Calculated properties

1. elemental silicon-I, Bi(Si)-S(Si), defect charge of +1: r2SCAN (remark: such values missed their lab check; one k-point can split like atoms by about 0.3 eV; the frozen core may make Si's shifts 10 to 20% too large) initial-state Si 2p core-level shift (CLS) in binding energy vs. pristine bulk, mean over 3 atoms 2.6 Å from the defect centre 1.18 eV, initial-state Si 2p core-level shift (CLS) in binding energy vs. pristine bulk, mean over 2 atoms 3.7 Å from the defect centre 0.23 eV, initial-state ΔEB(Si 2p), defective minus perfect crystal, for a single atom 3.8 Å from the defect centre (lower signed value of 2 site types there) 0.22 eV, initial-state Si 2p core-level binding energy shift relative to the pristine crystal, averaged over 5 atoms at 3.8 Å from the defect center (higher value of 2 inequivalent site types at that distance) 0.45 eV, initial-state Si 2p core-level shift (CLS) in binding energy vs. pristine bulk, mean over 3 atoms 4.3 Å from the defect centre 0.26 eV, initial-state Si 2p core-level shift (CLS) in binding energy vs. pristine bulk, mean over 3 atoms 4.9 Å from the defect centre 0.26 eV
2. 4H-carborundum, B(Si)-C(i), 4H phase, q = +1, Si lattice site with 4 Si–C distances of 1.88–1.89 Å: r2SCAN (remark: such values missed their lab check; the frozen core may make Si's shifts 10 to 20% too large) initial-state ΔEB(Si 2p), defective minus perfect crystal, for a single atom 3.0 Å from the defect centre (lower signed value of 2 site types there) 0.53 eV, initial-state Si 2p core-level binding energy shift relative to the pristine crystal, averaged over 2 atoms at 3.0 Å from the defect center (higher value of 2 inequivalent site types at that distance) 0.69 eV, initial-state Si 2p core-level shift (CLS) in binding energy vs. pristine bulk, mean over 4 atoms 3.1 Å from the defect centre 0.31 eV, initial-state Si 2p core-level shift (CLS) in binding energy vs. pristine bulk, mean over 4 atoms 3.2 Å from the defect centre 0.48 eV